{"compound": "Mo2WS3Se3", "system": "sheet", "method": "GFN1-xTB (tight binding)", "remark": "doubtful: the cell and its end members may not have kept one structure", "mixing energy relative to isostructural WSSe and MoSSe sheets [meV/atom]": -2.094}
{"compound": "MoWS2Se2", "system": "2D sheet", "method": "GFN1-xTB (tight binding)", "remark": "doubtful: the cell and its end members may not have kept one structure", "mixing energy relative to isostructural WSSe and MoSSe sheets [meV/atom]": -2.293}
{"compound": "Mo3WS4Se4", "system": "2D sheet", "method": "PBEsol", "remark": "doubtful: the cell and its end members may not have kept one structure", "mixing energy relative to isostructural WSSe and MoSSe sheets [meV/atom]": -1.500}